{"compound": "Ga8Sb7N", "space_group": "F-43m", "method": "DFT-HSE06", "calculated energy gap [eV]": 0.0}
{"compound": "Y3TlN2", "space_group": "P63/mmc", "method": "HISS", "band gap calculated with HISS [eV]": 0.00}
{"compound": "MoYB4", "space_group": "Pbam", "method": "DFT-HSE06", "calculated smallest direct band-gap energy Eg,dir [eV]": 0.64, "experiment": "band gap = 0.28 eV (resistivity vs temperature)"}
{"compound": "ZrCa3O5", "space_group": "I4/mcm", "method": "r²SCAN+rVV10", "calculated energy gap [eV]": 3.1}
{"compound": "Hf2Ba3O7", "space_group": "I4/mmm", "method": "an optimally tuned hybrid (PBE-based, with a spin-orbit correction)", "calculated direct–fundamental bandgap difference (optimally tuned hybrid functional) [eV]": 0.03}
{"compound": "CdMgO2", "space_group": "R-3m", "system": "Si interstitial defect", "method": "DFT-r2SCAN", "binding energy of a single interstitial Si atom [eV]": -3.61, "V(host + one Si atom) − V(host) [Å3]": 31.9, "ΔM_tot of the cell on adding one Si atom [μ_B]": 0.00}
{"compound": "Sn2Ta", "space_group": "Fddd", "system": "(011) face", "method": "DFT-r2SCAN", "adsorption energy of the undissociated CH4 molecule with the r²SCAN meta-GGA [eV]": -0.14}
{"compound": "Ba3Hf2Se7", "space_group": "I4/mmm", "method": "DFT-r2SCAN", "cell volume per atom [Å³ per atom]": 30}
{"compound": "Zr3TiZn4", "space_group": "P4/mmm", "method": "DFT-r2SCAN", "ρ_calc [g/cm3]": 6.89, "ΔE vs. competing phases [meV atom⁻¹]": 14, "E_coh [eV per atom]": 3.74, "DOS(EF) [per eV per atom]": 0.20}
{"compound": "Pd9TiLa2", "space_group": "P4/mmm", "method": "DFT-r2SCAN", "bulk modulus [GPa]": 136}
{"compound": "MgCN2", "space_group": "R-3m", "system": "(11-20) face, slab: large", "method": "the study of adsorption in HSE06+D4 (starting from r²SCAN's structures)", "HSE06+D4 adsorption energy of hydrogen [eV]": 1.49}
{"compound": "SnCa3Se4", "space_group": "P4/mmm", "method": "r²SCAN+rVV10", "cell volume per atom [Å³ per atom]": 26}
{"compound": "Fe5Pd", "space_group": "Cmmm", "system": "(061) surface", "method": "DFT-r2SCAN", "electron work function [eV]": 4.1}
{"compound": "MgLa2BaO5", "space_group": "Immm", "method": "r²SCAN+rVV10", "ρ_calc [g/cm3]": 6.22, "ΔE vs. competing phases [meV atom⁻¹]": 15, "E_coh [eV per atom]": 6.34}
{"compound": "beta-WB", "space_group": "Cmcm", "system": "(130) face", "method": "DFT-r2SCAN", "electron work function [eV]": 4.8}
{"compound": "Nb14Al28C35F", "space_group": "R3", "system": "no spin", "method": "DFT-r2SCAN", "cell volume per atom [Å³ per atom]": 11}
{"compound": "Sr15BaO16", "space_group": "Im-3m", "method": "DFT-HSE06", "calculated energy gap [eV]": 4.5}
{"compound": "zircon-type VYO4", "system": "gap: HSE06, wavelength: 589, thickness: 500", "method": "r²SCAN with independent particles and HSE06's gap, at 589 nm", "refractive index at 589 nm (for photon energies below the direct gap)": 2.08, "double refraction at 589 nm (if that is longer than the direct-gap wavelength)": 0.182}
{"compound": "NbIr2", "space_group": "I41/amd", "system": "(118) surface", "method": "DFT-r2SCAN", "surface energy [J m-2]": 2.8}
{"compound": "ZrTiN", "space_group": "Pmmn", "system": "interstitial Li", "method": "DFT-r2SCAN", "binding energy of a single interstitial Li atom [eV]": -2.73, "voltage for inserting one lithium atom [V]": -2.73, "V(host + one Li atom) − V(host) [Å3]": 12.8, "ΔM_tot of the cell on adding one Li atom [μ_B]": 0.00}
{"compound": "Mo3Mg2O8", "space_group": "P63mc", "method": "DFT-r2SCAN", "shear modulus [GPa]": 84, "Young's modulus (Y) [GPa]": 217}
{"compound": "Pd5Co4", "space_group": "I4/mmm", "system": "(301) face", "method": "DFT-r2SCAN", "surface energy [J m-2]": 1.6}
{"compound": "Cu2TeCl2", "space_group": "P-1", "method": "r²SCAN+rVV10", "enthalpy of formation [eV per atom]": -0.5}
{"compound": "Zr7O8N4", "space_group": "P1", "system": "C interstitial defect", "method": "DFT-r2SCAN", "binding energy of a single interstitial C atom [eV]": -3.64, "V(host + one C atom) − V(host) [Å3]": 4.7, "ΔM_tot of the cell on adding one C atom [μ_B]": 0.00}